Computed values

clean Si(100)-p(2×2) surface with asymmetric dimers, Si atom (bonded to 2 F, and to 2 Si of the surface) of intact adsorbed SiF2, at a coverage of 0.85/nm²; PBEsol ΔSCF on r2SCAN+rVV10 geometries (remark: its lab check passed, but had no case like this); core-level Si 2p3/2 binding energy (from the vacuum level of the adsorbate-free surface, calibrated to one measured line): 106.43 eV; core-level Si 2p3/2 binding-energy shift (relative to the substrate's own line): 2.09 eV